Relaxed structures from a DFT study of an ordered monolayer of the aminosilane C16H37NSi (O-H* + R-SiMe2(NMe2) → O-SiMe2R* + HNMe2, R = dodecyl) on Si(111), with one OH on each top Si atom

They can include metastable forms, forms that only their symmetry keeps from distorting, and reference structures, such as a clean host or a free molecule. Many lattices were held, and may come from another functional. Learned potentials proposed many of the starting structures, and made any amorphous part.

A slab (28 C, 70 H, 5 O and 32 Si atoms), relaxed in rev-vdW-DF2 with the first 15 atoms held:
135
Lattice="-7.6874 6.6574 0 -5.7655 -3.3287 0 0 0 48" pbc="T T F"
H -3.844 -2.219 1
H -9.609 1.11 1
H -5.766 1.11 1
H -1.922 1.11 1
H -7.688 4.439 1
Si -3.844 -2.219 2.495
Si -9.609 1.11 2.495
Si -5.766 1.11 2.495
Si -1.922 1.11 2.495
Si -7.687 4.438 2.495
Si -7.687 0 3.28
Si -3.844 0 3.28
Si 0 0 3.28
Si -9.609 3.329 3.28
Si -5.766 3.329 3.28
Si -5.771 -3.298 5.619
Si -3.874 0.009 5.627
Si -9.576 3.308 5.615
Si -5.772 3.306 5.637
Si -7.68 0.002 5.689
Si -1.938 -1.113 6.308
Si -11.529 2.225 6.31
Si -5.749 -1.111 6.523
Si -7.676 2.224 6.533
Si -3.851 2.213 6.467
Si -1.958 -1.125 8.617
Si -11.527 2.219 8.618
Si -3.883 2.188 8.846
Si -5.718 -1.145 8.937
Si -7.698 2.256 8.951
Si -1.94 1.039 9.494
Si -9.687 1.103 9.516
Si -7.701 4.59 9.488
Si -11.407 4.342 9.602
Si -5.792 1.08 9.756
O -1.988 0.657 11.148
O -7.713 5.125 11.086
O -10 1.052 11.173
O -10.956 4.06 11.192
H -8.428 5.778 11.276
O -5.779 0.982 11.422
H -10.438 1.862 11.504
H -2.047 1.406 11.775
H -8.265 2.808 12.213
H -5.462 -1.146 12.392
H -8.59 -0.159 12.37
H -6.737 3.622 12.546
H -5.917 -2.792 12.913
Si -6.539 1.186 12.907
C -7.403 2.826 12.897
Si -11.173 4.17 12.853
C -5.234 -1.954 13.103
C -7.883 -0.093 13.214
H -2.476 -0.289 13.281
H -8.939 5.096 13.272
H -5.941 5.109 13.323
H -7.522 -1.083 13.523
H -9.969 2.076 13.642
C -9.949 5.349 13.643
C -10.976 2.511 13.694
H -4.266 0.88 13.86
H -7.768 3.093 13.904
H -5.405 -1.596 14.127
H -8.483 0.298 14.055
C -5.248 1.135 14.3
H -4.947 3.275 14.397
H -11.209 2.679 14.762
H -5.495 0.306 14.99
C -5.122 2.441 15.097
H -1.288 0.621 15.193
C -9.926 5.355 15.184
H -7.855 5.924 15.321
H -3.22 -0.986 15.586
H -6.081 2.676 15.601
H -9.743 4.337 15.579
C -1.145 -0.359 15.686
H -3.068 2.073 15.674
H -9.42 1.227 15.868
C -3.999 2.444 16.141
C -9.523 0.515 16.71
H -5.672 -1.659 16.814
H -4.232 1.731 16.956
H -7.395 0.303 17.051
C -1.06 -0.114 17.189
H -7.967 2.748 17.173
H -10.421 0.849 17.266
H -12.383 3.601 17.276
C -5.642 -2.525 17.508
H -1.999 0.352 17.544
C -8.291 0.654 17.603
H -8.648 5.587 17.738
C -8.073 2.096 18.065
H -4.438 -0.252 18.388
H -8.384 -0.01 18.485
H -5.949 1.934 18.453
H -6.541 4.381 18.53
H -8.983 2.451 18.589
C -5.59 -1.991 18.936
H -3.46 -1.603 18.964
C -6.861 2.286 18.974
H -6.529 -1.452 19.157
C -4.403 -1.053 19.153
C -6.664 3.735 19.423
H -5.542 -2.832 19.654
H -3.245 1.341 19.938
H -6.967 1.639 19.867
H -10.933 2.693 19.912
H -4.551 3.561 19.851
H -7.583 4.091 19.928
C -5.468 3.924 20.355
C -4.348 -0.414 20.539
H -2.227 0 20.471
H -5.29 0.135 20.73
C -3.167 0.539 20.7
C -11.024 2.042 20.804
H -8.897 1.886 21.139
H -5.597 3.28 21.247
H -4.294 -1.206 21.311
H -11.925 2.394 21.345
H -9.512 4.355 21.293
H -7.748 -0.401 21.442
C -9.793 2.227 21.691
H -6.712 -1.739 21.939
C -3.057 1.171 22.087
C -7.638 -1.198 22.202
C -9.593 3.67 22.154
H -3.995 1.709 22.325
H -9.876 1.563 22.571
H -2.959 0.373 22.848
H -8.677 3.781 22.757
H -10.443 4.012 22.768
C -7.486 -0.568 23.585
H -6.636 0.133 23.617
H -8.392 -0.009 23.871
H -7.314 -1.338 24.354

A slab (10 H, 5 O and 30 Si atoms), relaxed in rev-vdW-DF2 with the first 15 atoms held:
45
Lattice="-7.6874 6.6574 0 -5.7655 -3.3287 0 0 0 48" pbc="T T F"
H -3.844 -2.219 1
H -9.609 1.11 1
H -5.766 1.11 1
H -1.922 1.11 1
H -7.688 4.439 1
Si -3.844 -2.219 2.495
Si -9.609 1.11 2.495
Si -5.766 1.11 2.495
Si -1.922 1.11 2.495
Si -7.687 4.438 2.495
Si -7.687 0 3.28
Si -3.844 0 3.28
Si 0 0 3.28
Si -9.609 3.329 3.28
Si -5.766 3.329 3.28
Si -7.688 0.001 5.636
Si -3.845 0.001 5.636
Si -0.001 0.001 5.635
Si -9.61 3.329 5.635
Si -5.766 3.329 5.636
Si -5.766 -1.109 6.429
Si -1.922 -1.109 6.427
Si -11.531 2.22 6.427
Si -7.687 2.22 6.429
Si -3.843 2.22 6.429
Si -5.766 -1.142 8.79
Si -11.532 2.188 8.788
Si -7.688 2.187 8.79
Si -3.845 2.188 8.791
Si -9.61 5.517 8.788
Si -9.61 1.073 9.569
Si -5.766 1.071 9.57
Si -1.921 1.071 9.57
Si -11.529 4.4 9.568
Si -7.687 4.401 9.568
O -9.613 0.948 11.253
O -5.767 0.943 11.254
O -1.918 0.944 11.254
O -11.526 4.272 11.252
O -7.689 4.276 11.252
H -7.674 -1.539 11.742
H -3.831 -1.54 11.74
H -9.624 1.796 11.739
H -5.773 1.788 11.743
H -7.689 5.122 11.739

A slab (28 C, 70 H, 5 O and 32 Si atoms), relaxed in rev-vdW-DF2 with the first 15 atoms held:
135
Lattice="-7.6874 6.6574 0 -5.7655 -3.3287 0 0 0 48" pbc="T T F"
H -3.844 -2.219 1
H -9.609 1.11 1
H -5.766 1.11 1
H -1.922 1.11 1
H -7.688 4.439 1
Si -3.844 -2.219 2.495
Si -9.609 1.11 2.495
Si -5.766 1.11 2.495
Si -1.922 1.11 2.495
Si -7.687 4.438 2.495
Si -7.687 0 3.28
Si -3.844 0 3.28
Si 0 0 3.28
Si -9.609 3.329 3.28
Si -5.766 3.329 3.28
Si -5.773 -3.297 5.623
Si -3.858 -0.002 5.642
Si -9.591 3.325 5.627
Si -5.775 3.299 5.617
Si -7.68 0.002 5.677
Si -11.541 2.204 6.303
Si -1.915 -1.103 6.383
Si -3.854 2.215 6.441
Si -5.753 -1.105 6.525
Si -7.685 2.229 6.494
Si -11.541 2.147 8.609
Si -9.589 5.546 8.724
Si -3.884 2.187 8.807
Si -5.727 -1.148 8.941
Si -7.699 2.249 8.888
Si -9.657 1.091 9.506
Si -11.412 4.294 9.476
Si -1.961 1.077 9.552
Si -7.67 4.529 9.616
Si -5.805 1.104 9.71
O -11 3.795 11.052
O -2.12 0.935 11.231
O -9.877 1.084 11.176
O -7.61 4.912 11.227
O -5.921 1.201 11.374
H -10.26 1.943 11.468
H -2.413 1.743 11.696
H -11.021 4.479 11.75
H -5.31 -1.751 12.12
H -3.888 -0.638 12.27
H -7.83 2.356 12.512
H -8.401 0.17 12.7
C -4.816 -0.996 12.752
Si -5.908 0.506 12.892
Si -7.711 4.779 12.883
H -2.161 -0.564 13.099
H -9.375 2.969 13.129
C -8.285 3.051 13.231
H -11.539 2.842 13.323
C -7.616 -0.073 13.438
H -5.29 4.472 13.382
H -7.614 -1.157 13.641
H -4.504 2.405 13.602
H -4.57 -1.453 13.724
C -1.234 -0.685 13.668
C -6.073 5.178 13.707
H -0.789 0.313 13.794
C -5.162 1.701 14.143
H -8.032 2.738 14.254
H -7.911 0.43 14.372
H -5.959 2.317 14.593
H -9.171 5.582 14.671
H -3.53 0.432 14.781
C -4.351 1.002 15.249
C -6.102 5.24 15.248
H -9.729 1.813 15.309
H -10.37 3.449 15.412
H -6.914 5.904 15.602
H -6.32 4.24 15.672
H -4.973 0.25 15.776
C -10.527 2.415 15.781
H -3.52 2.931 15.774
H -1.764 1.14 16.039
C -3.734 1.97 16.274
C -2.433 1.43 16.872
H -8.175 2.49 16.942
H -4.463 2.203 17.074
H -7.3 0.039 17.22
H -5.479 -1.693 17.34
C -10.301 2.385 17.289
H -2.634 0.495 17.432
H -8.903 4.039 17.379
C -8.919 2.956 17.622
H -10.372 1.343 17.655
C -7.451 -0.913 17.769
H -11.089 2.956 17.818
C -6.096 -1.452 18.23
H -6.359 2.854 18.526
H -5.163 0.467 18.601
H -3.348 -1.276 18.72
H -8.07 -0.657 18.652
H -6.246 -2.413 18.761
C -5.324 -0.491 19.134
C -8.446 2.748 19.058
H -7.034 4.39 19.076
H -8.457 1.667 19.292
C -7.039 3.3 19.28
C -3.978 -1.045 19.602
H -9.154 3.223 19.764
H -5.944 -0.243 20.018
H -3.068 0.874 20.017
H -4.14 -2.011 20.119
H -4.395 3.109 20.08
H -8.942 5.76 20.117
C -3.223 -0.095 20.532
H -10.811 1.341 20.59
C -6.469 3.045 20.674
C -5.051 3.59 20.834
H -6.469 1.957 20.879
C -1.872 -0.639 21
H -6.707 -2.046 21.328
H -3.854 0.128 21.414
H -7.13 3.501 21.436
H -12.569 2.839 21.5
H -9.716 5.069 21.55
H -8.156 0.106 21.581
C -1.099 0.34 21.885
H -8.801 1.678 22.056
C -4.45 3.387 22.224
C -8.794 0.608 22.333
C -13.205 3.12 22.357
H -4.452 2.308 22.476
H -1.72 0.606 22.761
H -4.964 -2.797 22.957
H -5.094 3.88 22.978
H -7.574 5.546 22.977
C -8.176 0.445 23.72
H -7.15 0.847 23.756
H -8.13 -0.616 24.014
H -8.77 0.976 24.482

A slab (28 C, 70 H, 5 O and 32 Si atoms), relaxed in rev-vdW-DF2 with the first 15 atoms held:
135
Lattice="-7.6874 6.6574 0 -5.7655 -3.3287 0 0 0 48" pbc="T T F"
H -3.844 -2.219 1
H -9.609 1.11 1
H -5.766 1.11 1
H -1.922 1.11 1
H -7.688 4.439 1
Si -3.844 -2.219 2.495
Si -9.609 1.11 2.495
Si -5.766 1.11 2.495
Si -1.922 1.11 2.495
Si -7.687 4.438 2.495
Si -7.687 0 3.28
Si -3.844 0 3.28
Si 0 0 3.28
Si -9.609 3.329 3.28
Si -5.766 3.329 3.28
Si -7.698 0.023 5.632
Si -3.835 -0.011 5.642
Si -5.775 3.333 5.635
Si -7.693 6.637 5.611
Si -9.599 3.334 5.66
Si -5.787 -1.133 6.347
Si -11.536 2.226 6.425
Si -3.85 2.223 6.398
Si -7.673 2.232 6.495
Si -9.59 5.553 6.476
Si -5.811 -1.2 8.671
Si -3.863 2.216 8.744
Si -11.548 2.222 8.784
Si -7.649 2.215 8.895
Si -9.575 5.555 8.861
Si -3.853 -2.199 9.499
Si -5.714 0.965 9.485
Si -9.626 1.11 9.517
Si -1.984 1.14 9.624
Si -7.649 4.45 9.723
O -5.5 0.444 11.087
O -3.925 -2.103 11.18
O -9.727 1.061 11.204
O -2.209 1.305 11.254
O -7.595 4.53 11.39
H -4.374 -1.271 11.458
H -10.021 1.889 11.632
H -5.441 1.136 11.776
H -5.257 2.74 12.357
H -5.765 -3.134 12.708
H -6.805 1.815 12.693
H -8.219 0.537 12.799
H -11.328 3.012 12.756
Si -2.108 1.402 12.912
Si -7.022 4.278 12.942
C -6.145 2.633 13.007
H -5.47 -1.475 13.254
C -6.133 -2.341 13.371
H -3.082 -0.834 13.392
H -4.32 0.424 13.364
C -11.482 2.196 13.482
C -8.286 -0.226 13.583
H -9.396 4.009 13.596
C -3.299 0.198 13.722
H -10.526 1.681 13.674
H -9.305 -0.184 13.996
H -5.796 2.416 14.031
C -8.47 4.245 14.152
H -6.061 -2.671 14.418
H -7.582 0.018 14.397
H -11.79 2.676 14.424
H -8.621 5.251 14.578
H -8.179 2.215 14.834
H -4.333 -1.616 15.342
C -3.312 0.26 15.264
C -8.287 3.217 15.283
H -5.401 -0.223 15.456
H -3.445 1.302 15.616
H -2.339 -0.076 15.671
C -4.431 -0.623 15.814
H -7.339 3.402 15.826
H -10.381 3.475 15.782
H -9.736 1.049 16.026
C -9.451 3.165 16.29
C -9.65 1.763 16.869
H -5.652 -2.627 16.969
H -9.294 3.9 17.103
H -11.778 1.952 17.212
C -4.508 -0.835 17.323
H -5.423 2.837 17.325
H -6.639 -1.231 17.41
H -8.744 1.455 17.427
C -5.69 -1.753 17.652
H -3.569 -1.295 17.683
C -10.879 1.605 17.762
H -4.609 0.13 17.856
C -5.322 3.488 18.217
H -8.768 5.938 18.537
H -10.791 2.265 18.647
H -7.449 3.638 18.598
H -6.846 1.195 18.687
H -4.413 3.136 18.743
C -5.744 -2.277 19.084
H -2.099 0.614 19.089
C -6.537 3.293 19.124
C -1.145 0.089 19.295
H -12.482 3.863 19.317
C -6.729 1.845 19.577
H -5.817 -1.433 19.796
H -8.844 2.014 19.998
H -6.437 3.944 20.014
H -8.221 -0.444 20.06
H -5.811 1.495 20.087
H -9.948 4.334 20.087
C -7.928 1.654 20.506
H -3.312 -1.001 20.6
C -1.202 -0.54 20.686
C -10.051 5.14 20.842
H -7.938 5.593 20.892
C -8.133 0.207 20.953
H -4.496 3.683 21.291
H -1.283 0.258 21.449
H -3.877 1.216 21.437
H -7.804 2.299 21.398
H -7.231 -0.142 21.494
H -11.198 2.739 21.58
C -9.364 0.015 21.84
H -4.574 -2.603 22.084
C -10.16 4.516 22.232
C -3.791 1.899 22.299
C -11.324 3.531 22.343
H -9.212 4.001 22.483
H -9.281 0.676 22.722
H -2.934 1.558 22.904
H -4.7 1.784 22.911
H -2.595 -1.341 22.987
C -11.46 2.892 23.723
H -6.535 5.509 23.757
H -10.545 2.343 24.002
H -11.637 3.655 24.499

A slab (10 H, 5 O and 30 Si atoms), relaxed in rev-vdW-DF2 with the first 15 atoms held:
45
Lattice="-7.6874 6.6574 0 -5.7655 -3.3287 0 0 0 48" pbc="T T F"
H -3.844 -2.219 1
H -9.609 1.11 1
H -5.766 1.11 1
H -1.922 1.11 1
H -7.688 4.439 1
Si -3.844 -2.219 2.495
Si -9.609 1.11 2.495
Si -5.766 1.11 2.495
Si -1.922 1.11 2.495
Si -7.687 4.438 2.495
Si -7.687 0 3.28
Si -3.844 0 3.28
Si 0 0 3.28
Si -9.609 3.329 3.28
Si -5.766 3.329 3.28
Si -5.765 -3.327 5.637
Si -7.689 -0.001 5.636
Si -3.846 0.002 5.637
Si -9.612 3.327 5.633
Si -5.765 3.33 5.635
Si -5.766 -1.109 6.433
Si -1.922 -1.11 6.421
Si -11.532 2.219 6.433
Si -7.687 2.22 6.42
Si -3.843 2.22 6.434
Si -5.766 -1.139 8.797
Si -11.533 2.187 8.795
Si -7.692 2.188 8.776
Si -3.847 2.187 8.798
Si -9.608 5.514 8.779
Si -9.606 1.075 9.569
Si -5.775 1.078 9.569
Si -1.922 1.065 9.568
Si -11.526 4.403 9.57
Si -7.688 4.396 9.564
O -1.921 0.913 11.25
O -7.696 4.242 11.246
O -9.588 0.967 11.253
O -5.799 0.972 11.253
O -11.51 4.287 11.253
H -7.703 -1.576 11.748
H -3.777 -1.522 11.734
H -9.561 1.817 11.733
H -5.851 1.824 11.729
H -7.69 5.078 11.749

A slab (14 C, 36 H, 3 O and 19 Si atoms), relaxed in rev-vdW-DF2 with the first 9 atoms held:
72
Lattice="-5.7655 3.3287 0 -5.7655 -3.3287 0 0 0 48" pbc="T T F"
H -3.844 -2.219 1
H -5.766 1.11 1
H -1.922 1.11 1
Si -3.844 -2.219 2.495
Si -5.766 1.11 2.495
Si -1.922 1.11 2.495
Si -7.687 0 3.28
Si -3.844 0 3.28
Si 0 0 3.28
Si -5.765 -3.304 5.632
Si -7.666 -0.005 5.634
Si -3.868 -0.016 5.642
Si -9.605 -1.108 6.366
Si -1.917 -1.102 6.385
Si -5.779 -1.115 6.531
Si -9.604 -1.108 8.697
Si -1.914 -1.094 8.725
Si -5.79 -1.119 8.953
Si -9.552 1.083 9.531
Si -5.753 1.174 9.548
Si -2.016 1.074 9.63
O -9.294 0.9 11.191
O -2.403 0.896 11.249
O -5.713 1.444 11.218
H -3.1 -1.667 11.631
H -4.81 1.566 11.576
H -5.361 -2.053 12.428
H -6.119 -0.439 12.525
Si -2.005 1.065 12.875
C -6.101 -1.446 12.975
H -7.227 1.985 12.973
H -9.277 -0.29 13.29
C -9.129 -1.289 13.726
C -1.966 -0.643 13.665
H -4.324 1.492 13.697
H -3.004 -1.007 13.808
H -5.758 -1.356 14.018
H -8.867 -1.164 14.791
H -6.717 0.535 14.768
H -5.95 3.006 14.862
C -1.219 -0.682 15.014
C -6.928 1.231 15.599
H -1.68 0.015 15.742
H -7.927 0.946 15.983
H -5.547 -1.038 16.102
H -4.897 1.402 16.313
C -5.867 1.014 16.68
C -5.708 -0.465 17.036
H -9.978 0.548 17.261
H -6.655 -0.851 17.462
H -3.614 -0.363 17.576
H -6.104 1.603 17.587
C -4.556 -0.776 17.99
C -4.389 -2.276 18.231
H -8.71 -1.308 18.45
H -5.342 -2.691 18.614
H -8.069 1.101 18.813
H -4.715 -0.258 18.956
C -9.026 0.697 19.197
C -8.886 -0.807 19.423
H -1.673 0.167 19.594
H -4.082 2.118 19.798
H -6.808 -0.765 20.034
H -9.198 1.2 20.168
C -7.768 -1.184 20.394
C -1.857 0.634 20.58
H -2.819 0.219 20.933
H -5.534 -2.692 21.212
H -7.958 -0.708 21.376
C -0.743 0.245 21.549
H -6.415 2.479 21.642
H -6.698 -2.677 22.556

A slab (6 H, 3 O and 18 Si atoms), relaxed in rev-vdW-DF2 with the first 9 atoms held:
27
Lattice="-5.7655 3.3287 0 -5.7655 -3.3287 0 0 0 48" pbc="T T F"
H -3.844 -2.219 1
H -5.766 1.11 1
H -1.922 1.11 1
Si -3.844 -2.219 2.495
Si -5.766 1.11 2.495
Si -1.922 1.11 2.495
Si -7.687 0 3.28
Si -3.844 0 3.28
Si 0 0 3.28
Si -5.765 -3.327 5.635
Si -7.687 0.001 5.635
Si -3.845 0.001 5.635
Si -9.609 -1.108 6.429
Si -5.767 -1.109 6.429
Si -1.922 -1.108 6.426
Si -5.766 -1.142 8.791
Si -7.687 2.185 8.787
Si -3.843 2.187 8.79
Si -9.608 1.071 9.57
Si -5.766 1.071 9.569
Si -1.922 1.068 9.569
O -9.605 0.946 11.253
O -5.767 0.947 11.253
O -1.924 0.933 11.252
H -7.694 -1.552 11.745
H -3.831 -1.536 11.74
H -5.78 1.794 11.74

A slab (14 C, 36 H, 3 O and 19 Si atoms), relaxed in rev-vdW-DF2 with the first 9 atoms held:
72
Lattice="-5.7655 3.3287 0 -5.7655 -3.3287 0 0 0 48" pbc="T T F"
H -3.844 -2.219 1
H -5.766 1.11 1
H -1.922 1.11 1
Si -3.844 -2.219 2.495
Si -5.766 1.11 2.495
Si -1.922 1.11 2.495
Si -7.687 0 3.28
Si -3.844 0 3.28
Si 0 0 3.28
Si -7.674 0.019 5.636
Si -3.83 -0.016 5.631
Si -0.029 -0.002 5.639
Si -9.611 -1.106 6.34
Si -5.756 -1.108 6.423
Si -1.932 -1.115 6.519
Si -9.61 -1.103 8.659
Si -5.735 -1.109 8.781
Si -1.933 -1.117 8.933
Si -7.703 -2.148 9.52
Si -9.647 1.029 9.633
Si -5.701 1.113 9.555
O -7.847 -1.825 11.167
O -5.476 1.114 11.233
O -9.867 0.706 11.258
H -4.85 1.807 11.53
H -7.018 -1.772 11.681
H -2.705 -0.097 12.563
H -7.357 1.842 12.613
H -5.79 -0.553 12.823
Si -3.933 -2.224 12.88
C -2.5 -1.053 13.066
H -6.375 -2.174 13.403
C -5.545 -1.445 13.424
H -8.9 -1.215 13.358
C -9.392 -0.425 13.953
H -5.551 1.895 13.952
H -2.293 -0.857 14.132
H -5.462 -1.123 14.472
H -8.636 -0.11 14.701
C -4.851 2.335 14.686
H -11.179 -0.181 15.184
H -3.891 0.486 15.257
H -6.44 0.327 15.525
C -4.512 1.271 15.73
C -5.758 0.629 16.342
H -3.882 1.715 16.526
H -7.101 -1.822 16.553
H -4.696 -1.223 16.717
H -6.319 1.381 16.929
C -5.457 -0.59 17.218
C -6.69 -1.443 17.51
H -2.231 -0.585 17.742
H -7.486 -0.808 17.947
H -11.36 0.09 18.016
H -4.991 -0.265 18.167
C -6.409 -2.619 18.443
C -1.868 -0.167 18.702
H -8.949 0.734 18.967
H -2.694 0.463 19.086
H -6.527 1.404 19.312
H -6.02 -2.238 19.407
C -7.366 2.024 19.686
C -8.579 1.13 19.934
H -4.132 2.001 20.171
H -3.643 -1.59 20.346
H -7.462 -0.641 20.461
H -7.021 2.448 20.649
C -8.288 -0.037 20.879
C -9.506 -0.927 21.121
H -10.323 -0.361 21.598
H -7.917 0.359 21.842
H -3.5 1.546 21.772

A slab (14 C, 36 H, 3 O and 19 Si atoms), relaxed in rev-vdW-DF2 with the first 9 atoms held:
72
Lattice="-5.7655 3.3287 0 -5.7655 -3.3287 0 0 0 48" pbc="T T F"
H -3.844 -2.219 1
H -5.766 1.11 1
H -1.922 1.11 1
Si -3.844 -2.219 2.495
Si -5.766 1.11 2.495
Si -1.922 1.11 2.495
Si -7.687 0 3.28
Si -3.844 0 3.28
Si 0 0 3.28
Si -5.761 -3.327 5.628
Si -7.695 -0.002 5.646
Si -3.84 -0.001 5.634
Si -5.763 -1.109 6.419
Si -1.91 -1.102 6.425
Si -3.859 2.209 6.444
Si -5.756 -1.127 8.775
Si -7.667 2.214 8.785
Si -3.877 2.178 8.814
Si -9.582 1.083 9.517
Si -7.685 -2.219 9.553
Si -5.803 1.055 9.642
O -7.702 -2.199 11.249
O -9.441 0.968 11.191
O -5.965 0.881 11.283
H -7.775 -1.295 11.62
H -3.59 -1.52 11.683
H -3.394 0.153 12.79
H -0.408 0.1 12.851
Si -5.731 1.016 12.933
H -10.198 -0.192 13
H -8.132 0.357 13.238
H -4.554 -1.143 13.317
C -4.284 -0.078 13.401
C -5.417 2.802 13.352
C -7.259 0.456 13.908
H -7.012 -1.694 14.054
H -5.487 2.965 14.441
H -4.012 0.09 14.454
H -7.513 1.296 14.584
C -7.083 -0.829 14.736
H -9.183 -0.976 15.227
H -6.122 -0.808 15.285
H -2.274 0.099 15.548
C -8.21 -1.089 15.737
C -2.369 0.844 16.361
H -8.193 -0.317 16.531
H -3.827 -1.551 16.565
H -4.508 0.829 16.709
H -1.444 0.745 16.959
C -3.584 0.492 17.223
C -3.701 -1.002 17.519
H -10.954 -0.04 17.757
H -2.751 -1.37 17.955
H -5.802 -0.95 18.039
H -3.55 1.061 18.171
C -4.855 -1.348 18.459
C -5.003 -2.847 18.716
H -6.448 1.459 18.985
H -9.809 0.08 19.095
H -1.311 0.562 19.338
H -4.713 -0.822 19.423
C -0.353 0.144 19.705
C -6.285 1.975 19.952
H -7.751 -0.398 20.191
H -5.341 1.561 20.358
H -2.61 -1.276 20.488
H -5.919 -2.675 20.668
C -7.436 1.64 20.902
C -7.592 0.139 21.141
H -6.687 -0.284 21.607
H -8.446 -0.085 21.8
H -7.276 2.159 21.865

A slab (6 H, 3 O and 18 Si atoms), relaxed in rev-vdW-DF2 with the first 9 atoms held:
27
Lattice="-5.7655 3.3287 0 -5.7655 -3.3287 0 0 0 48" pbc="T T F"
H -3.844 -2.219 1
H -5.766 1.11 1
H -1.922 1.11 1
Si -3.844 -2.219 2.495
Si -5.766 1.11 2.495
Si -1.922 1.11 2.495
Si -7.687 0 3.28
Si -3.844 0 3.28
Si 0 0 3.28
Si -7.687 0.003 5.635
Si -3.843 0 5.635
Si -0.002 0.002 5.635
Si -5.765 -1.108 6.428
Si -1.922 -1.108 6.433
Si -3.844 2.22 6.422
Si -5.76 -1.144 8.789
Si -7.681 2.186 8.797
Si -3.839 2.185 8.781
Si -9.606 1.065 9.568
Si -5.757 1.068 9.568
Si -1.919 1.074 9.569
O -9.613 0.92 11.251
O -5.745 0.939 11.252
O -1.925 0.962 11.253
H -3.827 -1.569 11.75
H -7.66 -1.516 11.733
H -5.663 1.781 11.74

A slab (28 C, 74 H, 7 O and 44 Si atoms), relaxed in rev-vdW-DF2 with the first 21 atoms held:
153
Lattice="-9.6092 9.9862 0 -5.7655 -3.3287 0 0 0 48" pbc="T T F"
H -3.844 -2.219 1
H -9.609 1.11 1
H -5.766 1.11 1
H -1.922 1.11 1
H -11.531 4.439 1
H -7.688 4.439 1
H -9.609 7.768 1
Si -3.844 -2.219 2.495
Si -9.609 1.11 2.495
Si -5.766 1.11 2.495
Si -1.922 1.11 2.495
Si -11.531 4.438 2.495
Si -7.687 4.438 2.495
Si -9.609 7.767 2.495
Si -7.687 0 3.28
Si -3.844 0 3.28
Si 0 0 3.28
Si -9.609 3.329 3.28
Si -5.766 3.329 3.28
Si -11.531 6.657 3.28
Si -7.687 6.657 3.28
Si -5.775 -3.293 5.63
Si -3.854 -0.021 5.643
Si -9.607 3.321 5.642
Si -5.775 3.335 5.645
Si -7.683 6.635 5.624
Si -11.508 6.671 5.619
Si -7.658 0.005 5.654
Si -13.454 5.553 6.296
Si -1.912 -1.097 6.426
Si -3.836 2.214 6.36
Si -9.613 5.541 6.43
Si -7.694 2.223 6.476
Si -5.763 5.555 6.464
Si -5.763 -1.107 6.551
Si -13.447 5.528 8.6
Si -3.827 2.195 8.685
Si -1.894 -1.084 8.787
Si -9.629 5.544 8.791
Si -5.766 5.542 8.844
Si -7.688 2.22 8.862
Si -5.743 -1.129 8.988
Si -11.593 4.462 9.54
Si -13.356 7.671 9.53
Si -9.561 7.791 9.494
Si -9.617 1.036 9.552
Si -5.721 1.158 9.613
Si -7.715 4.469 9.622
Si -1.983 1.11 9.658
O -13.029 7.247 11.149
O -3.927 4.001 11.206
O -11.871 4.59 11.212
O -9.429 7.902 11.173
O -2.282 1.072 11.287
O -5.607 1.363 11.287
O -7.759 4.617 11.262
H -12.142 5.516 11.434
H -5.012 2.105 11.537
H -8.525 7.73 11.509
H -12.687 7.955 11.733
H -9.262 1.285 11.834
H -5.165 -2.533 12.616
H -5.701 -0.827 12.609
H -9.988 5.71 12.672
H -10.945 8.475 12.704
H -7.574 2.057 12.811
Si -1.842 0.926 12.894
Si -7.866 4.53 12.916
H -9.312 2.558 13.044
C -5.851 -1.811 13.085
H -5.981 6.081 13.184
C -8.262 2.747 13.33
H -2.993 -1.246 13.412
C -1.952 -0.882 13.368
H -5.421 4.393 13.39
C -9.277 5.625 13.515
H -4.901 0.947 13.628
H -3.258 2.867 13.589
C -6.233 5.099 13.624
H -8.908 6.653 13.701
C -2.989 1.893 14.04
H -11.872 5.992 14.036
H -5.586 -1.719 14.152
H -8.201 2.55 14.411
H -11.161 8.972 14.388
C -4.25 1.144 14.497
H -10.316 4.053 14.613
H -6.289 5.214 14.72
C -10.043 5.115 14.751
H -3.968 0.148 14.889
H -2.372 2.14 14.928
H -6.91 0.917 14.99
C -11.324 5.915 14.997
H -14.058 6.126 15.132
H -5.316 2.883 15.219
H -11.061 6.952 15.275
C -5.063 1.865 15.57
H -9.399 5.149 15.653
H -12.488 4.274 15.799
C -6.355 1.126 15.922
C -12.269 5.333 16.046
H -9.12 1.169 16.085
C -13.585 6.11 16.134
H -0.973 -0.297 16.232
H -6.114 0.132 16.349
H -13.371 7.169 16.386
H -4.446 2.002 16.478
H -7.364 2.942 16.506
C -7.251 1.906 16.884
H -9.01 7.802 16.889
H -5.662 4.969 17.027
H -11.775 5.32 17.037
C -8.641 1.3 17.075
C -8.803 8.86 17.149
C -10.127 9.621 17.239
H -3.335 -0.319 17.265
H -8.55 0.281 17.501
H -6.09 -2.649 17.551
H -9.557 3.191 17.578
H -6.748 2.005 17.865
H -11.274 7.914 17.897
C -9.549 2.152 17.962
C -5.222 4.972 18.044
H -7.991 5.463 17.972
H -14.094 5.511 18.148
C -11.121 8.969 18.199
H -5.656 -0.328 18.341
C -2.869 -0.319 18.271
H -5.226 3.917 18.376
H -2.726 0.746 18.541
H -11.817 3.537 18.678
H -10.324 5.852 18.941
H -3.946 -2.045 19.01
H -9.119 2.21 18.981
C -7.568 5.361 18.992
C -6.105 5.802 18.976
H -7.628 4.284 19.237
H -10.676 8.928 19.213
C -3.821 -0.976 19.274
C -5.196 -0.312 19.345
H -5.071 0.757 19.605
H -8.343 7.231 19.747
C -9.899 5.737 19.953
H -5.696 5.753 20.003
C -8.429 6.153 19.977
H -6.289 -2.043 20.096
H -10.017 4.68 20.241
C -6.138 -0.98 20.346
H -3.354 -0.964 20.278
H -7.128 -0.495 20.358
H -10.509 6.344 20.64
H -8.022 6.026 20.997
H -5.73 -0.935 21.369
